Calculated properties

[GGA-PBEsol] SiCO4 (P1, no. 1): static relative permittivity = 4.6